DFT results

compound & space group & case & functional & off-diagonal share of the lattice thermal conductivity at 300 K in an MLIP-based BTE calculation [%] & relative contribution of four-phonon processes to the scattering of heat-carrying modes at 300 K, from the Boltzmann transport equation with a machine-learned potential [%] & MFP below which phonons contribute 50% of κ$_{lat}$ at 300 K (ML potential, BTE) [nm] & lattice thermal conductivity κ$_a$ at 300 K (Boltzmann transport, ML potential) [W/m-K] & bb component of the lattice thermal conductivity tensor at 300 K (BTE with MLIP force constants) [W/m-K] & lattice thermal conductivity along [001] at 300 K obtained by solving the BTE with MLIP force constants [W/m-K] \\
\hline
AgBaCuSnS4 & P31 & temperature: 300 & Boltzmann equation in PET-MAD, on a structure that the potential relaxed and DFT didn't & 22.00 & 14.1 & 35.1 & 0.77 & 0.77 & 0.81 \\
BeMg$_2$S$_3$ & Imm2, No. 44 & temperature: 300 & Boltzmann equation in PET-MAD, on a structure that the potential relaxed and DFT didn't & 0.58 & 6.8 & 66.9 & 24.90 & 24.80 & 24.68 \\
YGdO$_2$S & P3m1, No. 156 & temperature: 300 & Boltzmann equation in PET-OMat, on a structure that the potential relaxed and DFT didn't & 0.93 & 4.3 & 57.9 & 12.02 & 12.02 & 7.74 \\
Sn$_{12}$Ga$_4$Cs$_4$Ge$_7$ & P-43n, No. 218 & temperature: 300 & Boltzmann equation in PET-MAD, on a structure that the potential relaxed and DFT didn't & 22.18 & 11.7 & 50.6 & 0.92 & 0.92 & 0.92 \\
BaTlPO$_4$ & Pnma, No. 62 & temperature: 300 & Boltzmann equation in PET-MAD, on a structure that the potential relaxed and DFT didn't & 35.12 & 13.4 & 2.8 & 0.75 & 0.92 & 0.57 \\
CdMg$_2$As$_2$ & I4$_1$/acd, No. 142 & temperature: 300 & Boltzmann equation in PET-MAD, on a structure that the potential relaxed and DFT didn't & 25.05 & 5.9 & 54.8 & 1.08 & 1.08 & 0.90 \\
NaIn5Te8 & I-4m2 & temperature: 300 & Boltzmann equation in PET-MAD, on a structure that the potential relaxed and DFT didn't & 8.40 & 21.3 & 11.6 & 0.95 & 0.95 & 0.60 \\
Re$_4$TlRb$_2$CsTe$_8$Se$_2$ & R3, No. 146 & temperature: 300 & Boltzmann equation in PET-MAD, on a structure that the potential relaxed and DFT didn't & 80.00 & 13.0 & 3.9 & 0.14 & 0.14 & 0.13 \\
Ruddlesden-Popper SrLa2Al2O7 & I4/mmm & temperature: 300 & Boltzmann equation in PET-MAD, on a structure that the potential relaxed and DFT didn't & 7.19 & 6.7 & 15.8 & 9.83 & 9.83 & 6.81 \\